Computed values

r2SCAN gives trigonal ScHfCu₂Sn₂ [P3m1, No. 156] a bulk elastic modulus of 103 GPa. r2SCAN+rVV10 predicts that tetragonal Cs₂PdI₂Cl₄ [I4/mmm, No. 139] has a bulk elastic modulus of 20 GPa. r2SCAN predicts that Sn₂Nb₂O₇ pyrochlore has a bulk elastic modulus of 153 GPa. r2SCAN predicts that rhombohedral Mg₄Ag₂Al [R3̄m, No. 166] has a bulk elastic modulus of 54 GPa. r2SCAN+rVV10 gives tetragonal C₈H₂₄MnN₂Se₁₀Sn₄ [I4̄, No. 82] a bulk elastic modulus of 14 GPa. r2SCAN predicts that monoclinic InCr₅S₈ [C2/m, No. 12] has a bulk elastic modulus of 62 GPa. r2SCAN predicts that monoclinic La₄IrPtAu₂ [P2/m, No. 10] has a bulk elastic modulus of 67 GPa. r2SCAN predicts that orthorhombic SrFe₄Sn₆ [Fmm2, No. 42] has a bulk elastic modulus of 67 GPa.